Computed values

[r2SCAN] Ag_Ru in a-Ru72B28, arithmetic mean over sites (remark: not checked against measurements; a learned potential made the glass; some hops differ from the host atom's; sites were chosen for an easy hop of the host's atom): energy gained on bringing a Ru vacancy from far away to a neighbouring site = 0.42 eV